Within DFT-PBEsol, Co substituting for Pt (site 3 of 4) in Sc2Pt9Bi (P4/mmm) (1 in 18) is found to have a lattice constant a of 3.977 Å, a length of lattice vector c of 12.07 Å, a ⟨d⟩ from the doped site to its 12 NNs of 2.762 Å and a relative change in volume per atom of -0.835 %.

Within r²SCAN+D3(BJ), monoclinic ZrHf4S10 (C2/m) is found to have a lattice constant a of 13.30 Å, a cell parameter along the b axis of 3.630 Å, a length of lattice vector c of 13.87 Å and an interaxial angle β in the conventional cell of 93.23 degrees.

YbPdTl (P31m) was studied in DFT-r2SCAN (remark: doubtful), where its lattice constant a equals 7.749 Å.

LaBiO3 (R-3) was studied in DFT-r2SCAN, where its lattice constant a equals 6.318 Å, its length of lattice vector c equals 14.93 Å, its ρ_calc equals 7.642 g/cm3, its mean distance to the closest neighbouring atom equals 2.236 Å and its shortest interatomic distance d_min equals 2.203 Å.